rVV10 gives a gadolinium substitutional on bismuth (Gd_Bi) in GeBi2Te4 (R-3m) (1 in 8) a lattice parameter a of 4.428 Å, a unit-cell parameter c of 42.06 Å, an average distance from the impurity site to the 6 nearest atoms of 3.151 Å and a ΔV_atom/V_atom of 0.150 %.
LDA+U gives a two-dimensional (2D) nanosheet of UNI (P4/nmm) (2 layers) a magnetization M of 0.67 μB/atom.
DFT-PBEsol predicts that Nb2Hf2CN2 (Imm2) has a minimum optical phonon frequency ω_min at the Γ point (imaginary modes negative) of 127.3 cm^-1.
DFT-PBEsol gives a phosphorus substitutional on oxygen (P_O) (site 1 of 14) in lanthanum disilicate (P1) (1 in 28) a net spin magnetic moment per cell of 1 Bohr magnetons and a maximum spin magnetic moment on a single atom of 0.357 Bohr magnetons.
r²SCAN+rVV10+SOC predicts that the (100) surface of HfNb2Mo8 (C2/m) (7.8 Å film) has a mean density of states in a window of roughly ±0.2 eV centred on EF of 0.920 states/eV per atom.
DFT-PBEsol predicts that Ga2ZrHf5O2 (Amm2) has a mean density of states in a window of roughly ±0.4 eV centred on EF of 0.524 states/eV per atom and an excess enthalpy over a mechanical mixture of Cmcm Zr3GaO and Cmcm Hf3GaO of 1.911 meV atom⁻¹.
DFT-PBEsol predicts that BeAg2SnSe4 (I-42m) has a mean density of states in a window of roughly ±0.4 eV centred on EF of 0.190 states/eV per atom, a Hill-averaged shear modulus GH of 18.23 GPa, a Hill-averaged Young's modulus of 49.61 GPa, an elastic constant C11 of 69.55 GPa, an elastic constant C12 of 51.33 GPa and an elastic constant C13 of 52.16 GPa.
PET-OMat-S (machine-learned potential) gives the neutral indium vacancy (V_In) (next to 1 P and 3 Sb) in Al2In2PSb3 (Pm) (32-atom cell, from the pure elements) a ΔEf of 1.46 eV.
DFT (r2SCAN) predicts that an iron substitutional on manganese (Fe_Mn) in CrMnYSi2 (I-4m2) (1 in 5) (remark: doubtful) has a lattice parameter a of 3.976 Å, a unit-cell parameter c of 10.50 Å, an average distance from the impurity site to the 4 nearest atoms of 2.361 Å and a ΔV_atom/V_atom of -1.603 %.
r²SCAN-L predicts that the neutral chlorine vacancy (V_Cl) in actinium oxychloride (P4/nmm) (24-atom cell) has a theoretical largest eigenvalue gap in the neighborhood of the Fermi level of 3.044 eV and a theoretical E_gap (HOMO-LUMO) of 0.802 eV.
DFT (r2SCAN) predicts that a platinum substitutional on gold (Pt_Au) in AuLaS2 (R-3m) (1 in 7) has a lattice parameter a of 4.454 Å, a unit-cell parameter c of 21.63 Å, an average distance from the impurity site to the 2 nearest atoms of 2.206 Å and a ΔV_atom/V_atom of -0.403 %.
DFT (r2SCAN) predicts that an Ir4Sc5Mg(1 1 0) slab (P4/mmm) (4.4 Å film) has a surface energy per unit area of 1.54 J m⁻².